DFT results

## HfAs (#160)
r2SCAN results
unit-cell parameter a: 3.732 Å
c-axis lattice parameter: 19.68 Å

## Zr2TiAl3 (#194)
PBEsol results
density of electronic states g(E) within roughly 0.4 eV on either side of the Fermi level: 0.944 states/eV per atom

## Ti3SnC (Cmcm), neutral Sn vacancy, 30-atom cell, from the pure elements
SevenNet-l3i5 (machine-learned potential) results
E_form: 2.29 eV

## ThPd2Ge2 (#139), (100) face, 6.4 Å thick
r2SCAN results
electron work function: 4.18 eV

## ordered PtSSe0.75Te0.25 (#156)
r²SCAN+rVV10 results
density of electronic states g(E) within roughly 0.4 eV on either side of the Fermi level: 0.151 states/eV per atom

## Mn2FeAl (#99), Mn-site Ni (Ni_Mn) (next to 4 Al and 8 Mn), 1/16 substitution
PBEsol results
remark: doubtful
density of electronic states g(E) within roughly 0.4 eV on either side of the Fermi level: 0.908 states/eV per atom
spin polarization P close to the Fermi level: -5.08 %
net spin magnetization integrated over the cell: 10.95 μB
maximum local spin moment: 1.751 μB

## CdI2-type zirconium ditelluride, Zr-site K (K_Zr), 1/9 substitution
LDA results
density of electronic states g(E) within roughly 0.4 eV on either side of the Fermi level: 0.390 states/eV per atom

## ordered Mn2Ga0.5Al2.5 (#12), (100) face, 11.8 Å thick
WC results
remark: doubtful: it includes the strain energy of another functional's geometry
surface formation energy: 2.12 J/m2